Calculated properties

Within LDA on r²SCAN+rVV10 geometries, a t-HfO<sub>2</sub> (101) slab in vacuum (P42/nmc, 8 cation layers) (Miller indices referred to a 3.6 × 3.6 × 5.2 Å cell, 4 H<sub>2</sub>O adsorbed per 45 Å² surface cell on each side) (remark: not checked against measurements; it may have no barrier to the lower form; only metastable) is found to have an energy with respect to the bulk monoclinic (P21/c) phase and isolated H<sub>2</sub>O at 0 K of -1.6 meV per cation.